Simulation summary

Compound; Space group; Theory; Calculated bandgap [eV]
RuNb38O39; Pmmm; DFT (r2SCAN); 0.00